Calculated properties

DFT-r2SCAN gives an ordered alloy with Cr substituting for 1 of 16 Mo atoms in molybdenum (Mo) (Im-3m, No. 229) (Mo15Cr (Pm-3m), neutral cell, [100] uniaxial tension with lateral and shear stresses relaxed) (remark: not checked against measurements; run without spin, though a magnetic state lies lower at the highest stress; earlier instabilities weren't tested) an ideal tensile strength (first peak of the true stress) of 30.4 GPa, an engineering tensile strain at the peak stress of 12.5 % and a change in the ideal tensile strength from the pure host's of -3.5 %.

DFT-r2SCAN predicts that a Zn atom (with a share of the trapped electrons; neighbours O at 1.93, 2.00 and 2.05 Å; nearest metal Zn at 2.43 Å; 4.16 Å from the defect) at interstitial H (charge -1; as a hydroxyl; nearest metals Zn at 2.4 Å, Zn at 2.4 Å, Zn at 2.5 Å, Zn at 2.6 Å and Zn at 2.6 Å) in a-In-Zn-O (cation ratio In:Zn = 1:5) (remark: not checked against measurements; a learned potential made the glass; it may ionize in a larger cell; metals trap two of the electrons, and in HSE06 such forms are almost never as stable as charge +1; includes a lasting rearrangement of the glass; without the cell's charged background, about 0.2 eV higher per unit of positive charge; with the core hole its sign may differ) has an initial-state Zn 1s binding-energy shift (relative to its element's mean in the defect-free film) of 0.48 eV and an initial-state Zn 1s binding-energy shift (relative to the same atom without the defect) of 0.33 eV.

DFT-PBEsol gives the band of the symmetric Si-N stretch of N bonded to Hf and two Si (one mode per cell) at the reacting site after the step N-HfCl(NH2)2* + NH3 → N-Hf(NH2)3* + HCl (earlier: HfCl4 binds at N-H and loses Cl as HCl, then NH3 replaces the grafted group's Cl with NH2, releasing HCl (twice)) on β-Si3N4(0001) with 6.0 NH2 and 6.0 NH per nm² (1.5 nm² cell) (remark: the product may have lower forms) a mean length of the stretching bonds of 1.702 Å.

r²SCAN+rVV10 with HSE06 band edges gives interstitial P in Al2SbAs (P-4m2) (an ordered alloy, in the growth that favours it most, with chemical potentials relative to the elements of -0.98 eV for P) (remark: a lower state may be missing; not checked against measurements) a formation energy with Fermi level at valence band top (charge +2) of 2.77 eV, a formation energy with Fermi level at valence band top (charge +1) of 2.77 eV, a formation energy with Fermi level at valence band top (charge 0) of 3.17 eV, a formation energy with Fermi level at valence band top (charge -1) of 3.95 eV and a formation energy with Fermi level in mid gap of 3.17 eV.

DFT (LDA) gives perovskite KNbO3 ((111) film at -2% biaxial strain, space group R3m, pseudocubic axes a ≤ b ≤ c, single domain at 0 K and fixed strain) (remark: the same calculation in r2SCAN+rVV10 missed its lab check; seems to include a switch that may be irreversible; the cell is polar, so this may be a frozen ferroelectric's response; r2SCAN+rVV10 missed a lab check of how strain shifts anatase's soft mode) a polarization induced by 1 MV/cm (normal to the film, in the softer sense) of 61.82 μC/cm² and an energy density stored at 1 MV/cm (normal to the film, in the softer sense) of 2.67 J/cm³.

r²SCAN+rVV10 gives pyridine adsorbed on bare amorphous Al2O3 (intact molecule, surface coverage 0.90 nm^-2) (remark: not checked against measurements; one small patch, and a learned potential made the glass; a bond of the surface opens) an adsorption energy (negative if bound) of -1.82 eV.

HSE06 on r²SCAN+rVV10 geometries predicts that Si- and Sn-codoped o-HfO2 (Pca2₁), Si at 3.12% and Sn at 3.12% of the cation sublattice (at zero stress, one Hf30SiSnO64 SQS realization, spatially uniform switching, roles of polar and spacer layers exchanged) (remark: not checked against measurements; may be too low, as this method's own top may lie elsewhere; another path to the same state is lower) has a switching barrier of 15.5 meV per formula unit.

rev-vdW-DF2 predicts that the reaction Ni(iPr-amd)2* → Ni(iPr-amd)* + iPr-amd* on Al/Ni-terminated NiAl(110) precovered with 4.9 C2H5 per nm² (1.64 nm² cell, iPr-amd: N,N'-diisopropylacetamidinate) (remark: the barrier may be too high, as the path starts above the reactants' lowest state) has a Ni-N distance in the transition state (breaking bond) of 3.35 Å, a magnitude of the transition state's imaginary frequency (rigid slab) of 33 cm-1, a net Bader charge on the adsorbate in the transition state of -0.07 e and a zero-point correction to the forward barrier of -0.10 eV.

PW6B95-D3(BJ)//ωB97X-D3(BJ) predicts that an intermediate of the gas-phase reaction Hf(CH3)2Cp2 + HOSiH2OSiH2OH → Hf(OSiH2OSiH2OH)(CH3)2Cp + CpH (singlet, whose only reacting bonds are the old H-O and the new H-C; path: direct proton transfer from the second OH; second reactant: a molecular model of a pair of neighbouring silanols; surface modeled: silica) (remark: not checked against measurements) has an enthalpy at 298 K relative to the separated reactants of -32.6 kJ/mol.

rev-vdW-DF2 predicts that the band of the O-H stretch of OH bonded to Hf (the lower in wavenumber of 2 such; one mode per cell) at the reacting site after the step Hf-O-H* + SiMe3(NMe2) → Hf-O-SiMe3* + HNMe2 (earlier: HfCl4 binds at O-H and loses Cl as HCl, then H2O replaces the grafted group's Cl with OH, releasing HCl (three times)) on α-cristobalite SiO2(101) surface with 4.9 single silanol groups per nm² (1.6 nm² supercell) (remark: such values missed their lab check in r2SCAN+rVV10; another conformer than in r2SCAN+rVV10; the product may have lower forms) has a harmonic wavenumber of 3687 cm-1.

PBEsol on r²SCAN geometries predicts that Os migration by the vacancy mechanism in ZrC (Fm-3m) (on C's site, paired with a vacancy of C) (remark: the same calculation in r2SCAN missed its lab check) has an activation energy of diffusion at a fixed vacancy concentration of 1.28 eV.

DD-r²SCAN predicts that a substitutional nitrogen atom complexed with an interstitial nickel atom in diamond cubic silicon (net magnetization 0 μB (q = +1), 1 μB (q = 0), metastable geometry for q = 0) (remark: such barriers missed their lab check, and real ones can be far lower) has a Marcus capture barrier (hole capture at charge 0) of 0.02 eV.

LAK with a full core hole on r²SCAN geometries predicts that an O atom (neighbours Ga at 1.93 Å (which has 4 O), Zn at 1.98 Å (4 O), In at 2.27 Å (5 O), In at 2.31 Å (6 O); 2.77 Å from the defect) at an O vacancy (charge +2; the missing O was bonded to 2 In, 1 Ga and 1 Zn; nearest metals In at 1.9 Å, Ga at 2.0 Å, In at 2.6 Å, In at 2.9 Å and Zn at 3.2 Å) in amorphous In-Ga-Zn oxide (In:Ga:Zn = 3:1:2) (1 eV broadening, energy scale calibrated to ZnO's measured peak) (remark: such values missed their lab check; a learned potential made the glass; includes a lasting rearrangement of the glass) has an onset of the O K-edge absorption (where the cross-section reaches 0.25 Mb) of 532.03 eV, a centroid of the O K-edge absorption (over 528 to 548 eV) of 538.17 eV, a peak energy of the O K-edge absorption (1st of 2 peaks) of 533.4 eV and a peak energy of the O K-edge absorption (2nd of 2 peaks) of 534.9 eV.

harmonic transition-state theory on rev-vdW-DF2 gives the reaction Ru(C2H5)Cp(CO)2* + O* → Ru(C2H4)Cp(CO)2* + OH* on Ru(0001) precovered with 5.0 O per nm² (1.59 nm² surface supercell) (remark: this method missed its lab check on clean surfaces' barriers; may be too fast, as any rise to the separated fragments isn't counted) a log10 of the forward rate constant in s⁻¹ (200 °C, per site at unit coverages) of -3.9, a log10 of the forward rate constant in s⁻¹ (300 °C, per site at unit coverages) of -1.1 and a log10 of the forward rate constant in s⁻¹ (400 °C, per site at unit coverages) of 0.9.

ωB97M-V//ωB97X-D3(BJ) gives the gas-phase ligand exchange Al(CH3CH(CH3)O)(CH3)2 + In(CH3)3 → Al(CH3)3 + In(CH3CH(CH3)O)(CH3)2 (remark: not checked against measurements) a reaction enthalpy at 298 K of 75.7 kJ/mol, a Gibbs energy of reaction at 100 °C and 1 bar of 82.6 kJ/mol, a Gibbs energy of reaction at 200 °C and 1 bar of 84.3 kJ/mol, a Gibbs energy of reaction at 300 °C and 1 bar of 85.9 kJ/mol and a Gibbs energy of reaction at 400 °C and 1 bar of 87.6 kJ/mol.

PBE0-D3(BJ)//ωB97X-D3(BJ) predicts that the gas-phase ligand-exchange reaction SiBr4 + SiCl4 → SiBr3Cl + SiBrCl3 (remark: not checked against measurements) has an activation enthalpy at 298 K (from separated reactants, singlet path) of 198.2 kJ/mol.